First-principles data

Zn6S3Se2Te (P3m1), +1.5% biaxial strain in the (0001) plane, other dimensions held
functional: Stillinger-Weber (force field)
frequency of the lowest Γ-point optical mode (negative values denote imaginary frequencies): 36.03 cm^-1

AuCuIn2O4 (P-6m2), under 4 GPa pressure
functional: PET-OMAD-S (machine-learned potential)
frequency of the lowest Γ-point optical mode (negative values denote imaginary frequencies): 31.04 cm^-1

BaTa2O6 (Pbam)
functional: N12
frequency of the lowest Γ-point optical mode (negative values denote imaginary frequencies): 36.55 cm^-1

CoNiW2P4 (P-3m1)
functional: GGA-PBEsol
frequency of the lowest Γ-point optical mode (negative values denote imaginary frequencies): 100.8 cm^-1
phonon-limited in-plane resistivity ρab at 300 K: 31.34 μΩ·cm
phonon-limited resistivity along the c axis at 300 K: 33.33 μΩ·cm
electron-phonon coupling parameter: 0.330
electronic mean free path at T = 300 K: 6.867 nm

half-Heusler TaIrGe
functional: PET-OMat-S (machine-learned potential)
frequency of the lowest Γ-point optical mode (negative values denote imaginary frequencies): 177.8 cm^-1

SrSc2HfO6 (R3)
functional: MACE-MPA-0 (machine-learned potential)
frequency of the lowest Γ-point optical mode (negative values denote imaginary frequencies): 110.2 cm^-1

Ti3VCN (Imm2)
functional: GGA-PBEsol
frequency of the lowest Γ-point optical mode (negative values denote imaginary frequencies): 209.6 cm^-1
electron-phonon coupling parameter: 0.272
electronic mean free path at T = 300 K: 5.583 nm

Sr4P2HBr (R-3m)
functional: GGA-PBEsol
frequency of the lowest Γ-point optical mode (negative values denote imaginary frequencies): 43.56 cm^-1
mean electronic dielectric constant ε∞: 6.124
orientationally averaged refractive index in the long-wavelength limit: 2.475